DFT results

Within RPBE, a selenium dopant on a sulfur site next to a nitrogen dopant on a sulfur site in 2H-MoS2 (2H, lattice at experimental values, defect charge 0, symmetry C1) is found to have an average N–Mo bond length over 3 bonds to the defect N of 2.015 Å.